{"compound": "triclinic AgNa7Si8O8N8", "space_group": "P1, no. 1", "method": "derived from HSE06, and from the study of self-trapping (r²SCAN+rVV10, with the carrier's self-interaction removed), with any spin-orbit correction", "computed band gap (including any spin-orbit correction) minus the self-trapped hole level depth [eV]": 2.53}
{"compound": "rhombohedral intermetallic CoNi4Cu11", "space_group": "R3m, no. 160", "method": "r2SCAN meta-GGA", "shear modulus of elasticity [GPa]": 68, "E-modulus [GPa]": 180}
{"compound": "tetragonal Cr15BiAcSr15O64", "space_group": "P-4, no. 81", "method": "r2SCAN meta-GGA", "computed Eg [eV]": 2.06}
{"compound": "MoF3", "space_group": "Pm-3m", "method": "r²SCAN+U+rVV10", "shear modulus of elasticity [GPa]": 37, "E-modulus [GPa]": 99}
{"compound": "tetragonal Ni6AcLa2B6C3 (1 1 6)", "space_group": "I4/mmm, no. 139", "system": "non-spin-polarized", "method": "r2SCAN meta-GGA", "work function Φ [eV]": 3.28}
{"compound": "Ca2SnSe3", "space_group": "C2/c", "method": "DD-r²SCANH with spin-orbit coupling", "computed Eg [eV]": 2.20}
{"compound": "orthorhombic intermetallic ScPt2In2 (1 0 1)", "space_group": "Pmmn, no. 59", "method": "r2SCAN meta-GGA", "surface energy per unit area [J/m^2]": 1.08}
{"compound": "Fe2Pd7", "space_group": "C2/m", "method": "r2SCAN meta-GGA", "maximum atomic magnetic moment μ_max [μB]": 3.55, "μ0M [T]": 0.79, "spin polarization ratio at the Fermi energy (absolute value) [%]": 65, "FM stabilisation energy against the most favourable competing order [meV per magnetic atom]": 15}
{"compound": "triclinic Ti12Zr4Cs8O35Te", "space_group": "P1, no. 1", "method": "r2SCAN meta-GGA", "calculated density [g/cm³]": 4.07, "energy above the lowest-energy combination of other phases [meV/atom]": 49, "crystal binding energy relative to isolated atoms [eV per atom]": 6.19}
{"compound": "orthorhombic scandium gallium germanide ScGaGe", "space_group": "Cmcm, no. 63", "method": "r2SCAN meta-GGA", "formation energy [eV per atom]": -0.57}
{"compound": "tetragonal tantalum molybdenum arsenide Ta5Mo2As2", "space_group": "I4/mmm, no. 139", "method": "r²SCAN+rVV10", "volume [Å³ per atom]": 17.1}
{"compound": "tetragonal ordered TiRu2Sn0.5Ge0.5", "space_group": "I4_1/amd, no. 141", "method": "r2SCAN meta-GGA", "magnetization M [μ_B/atom]": 0.00}
{"compound": "orthorhombic magnesium hafnium oxide MgHf2O5", "space_group": "Cmcm, no. 63", "method": "r2SCAN meta-GGA", "shear modulus of elasticity [GPa]": 69, "E-modulus [GPa]": 181}
{"compound": "stibnite Sb2S3", "experiment": "density 4.56 g/cm³ (stibnite), cohesive energy 3.12 eV per atom (heats of formation)", "method": "r²SCAN+rVV10", "calculated density [g/cm³]": 4.56, "energy above the lowest-energy combination of other phases [meV/atom]": -68, "crystal binding energy relative to isolated atoms [eV per atom]": 3.28}
{"compound": "orthorhombic InNHCl (0 1 0)", "space_group": "Pmn2_1, no. 31", "method": "r²SCAN+rVV10", "semilocal ionization energy [eV]": 6.94, "CBM depth below vacuum (semi-local functional) [eV]": 4.60}
{"compound": "SrAuO2", "space_group": "C2/m", "system": "interstitial H", "method": "r²SCAN, against HSE06's band edges", "donor CTL below the CB minimum [eV]": 1.32, "ionisation energy of the defect's deepest level with respect to the closer band edge [eV]": 1.32, "energy of the defect's acceptor level (E_VBM = 0) [eV]": 1.56, "E_f(H_i⁺) at the VBM referenced to H2(g) [eV]": -0.75}